First-principles data

At the SevenNet-l3i5 (machine-learned potential) level, AuTa in P4/mmm, #123 (remark: without LO-TO splitting) shows a highest zone-center phonon frequency of 145 cm⁻¹.

According to HSE, AlRe$_{6}$Ge in Pm-3, #200 (remark: without LO-TO splitting) has a highest zone-center phonon frequency of 349 cm⁻¹.

At the GGA-PBEsol level, Al$_{5}$Cu in Pmmm, #47 (remark: without LO-TO splitting) shows a highest zone-center phonon frequency of 333 cm⁻¹.

According to GFN1-xTB (tight binding), SnSi$_{7}$ in Cm, #8 (+1.6% equibiaxial strain in (001), other strain components zero) (remark: without LO-TO splitting) has a highest zone-center phonon frequency of 446 cm⁻¹.